Computed values

[r²SCAN shifted to the HSE06 gap] Ba₂CaSeO₆ in Fm-3m: refractive index at long wavelengths = 1.92, electronic permittivity = 3.69, refractive index at 589 nm = 1.95, Abbe number = 47, onset of direct absorption at 1 per μm = 4.94 eV, calculated onset above band gap = 0.68 eV
[r2SCAN] ZrRuAs in P-62m: bulk modulus = 201 GPa
[r2SCAN] CuAu2ZnAl in P21/m: states at Fermi level with spin-orbit coupling = 0.19 per eV per atom
[r2SCAN] Y₅Al₂ in Ibam: mean Bader charge (Y) = 1.01 e, mean Bader charge (Al) = -2.52 e